HISS run on Rh-Co-Pt compound Rh6CoPt2, (100)-oriented film, ≈11-Å-thick layer with the outermost Rh substituted by Cu, indices in the ordered crystal's lattice basis (remark: doubtful) finished: work function Φ = 4.49 eV
r2SCAN meta-GGA run on ScNiC2, (100) film, about 8 Å thick, with Fe for the outermost Ni finished: total magnetic moment per atom = 0.24 Bohr magnetons per atom
HSE06 hybrid DFT run on Ta-Nb-Co compound TaNb2Co9 (space group No. 166) (remark: doubtful: it includes the strain energy of another functional's geometry) finished: enthalpy of formation = 0.30 eV/atom
HSE06 hybrid DFT run on ordered In0.2Ga0.8Sb (space group No. 44) finished: hole effective mass m_h* harmonically averaged over directions = 0.083 m₀, median photon energy of the optical transitions = 3.586 eV